Calculated properties

bare Ir(111), band of the antisymmetric C-H stretch of CH2 bonded to C and Zn (mixed with the antisymmetric C-H stretch of CH3 bonded to C; one mode per cell) at the reacting site before the step ZnEt* → Zn* + Et* (earlier: ZnEt2 dissociates at its bond to Et), 1.0 nm² cell by r2SCAN+rVV10 (remark: noisy force constants) -> Cartesian force constant between the bond's two atoms (along the bond) 29.6 eV/Å², share of the named motion in the band 75 %